Calculated properties

formula; symmetry; case; theory; remark; result
In2AlBSb4; No. 38; -; HSE06; without LO-TO splitting; highest phonon wavenumber at q = 0 (without LO–TO splitting) 489 cm^-1
LuZnAl; Imma; -; SCAN+rVV10; -; ΔHf -0.48 eV atom⁻¹
Ag2CdSnS4; No. 6; +3% uniaxial strain along [100]; PBEsol; -; "ΔE vs. the undeformed cell 3.952 meV/atom; uniaxial stress σ (positive in tension) 1.809 GPa"
TiMo5Ge2; No. 115; -; HSE06; -; wavenumber of the lowest-lying optical phonon at the Brillouin zone centre (negative if imaginary) 149.1 cm^-1
TiNi5; No. 65; -; HISS; without LO-TO splitting; highest phonon wavenumber at q = 0 (without LO–TO splitting) 284 cm^-1
HfAuCuIn; No. 216; on the lattice of HfPdCuIn; r²SCAN; -; "electronic density of states near the Fermi level (within about 0.2 eV) 0.301 states/eV per atom; average Fermi velocity 7.749 10⁵ m/s"
Nb2MoZn; No. 123; -; MS0; -; electronic density of states near the Fermi level (within about 0.2 eV) 0.479 states/eV per atom
TaPtAl; No. 216; -; HSE06; -; computed minimum direct band gap 0.904 eV
Y2N; No. 166; on the lattice of In2N; PET-MAD-S 1.6 (machine-learned potential); -; wavenumber of the lowest-lying optical phonon at the Brillouin zone centre (negative if imaginary) 20.48 cm^-1
Cd2Zn2SeTe3; No. 8; on the lattice of Mg2Zn2SeTe3; r²SCAN; -; "average nearest-neighbor distance 2.596 angstrom; avg. NN distance at the Cd site (4 neighbors) 2.757 angstrom"
GaAl5P3Sb3; No. 25; -; PET-OMAD-S (machine-learned potential); -; θD^el 334.2 K
CsSc2F7; No. 65; -; rSCAN; -; computed electronic band gap 6.14 eV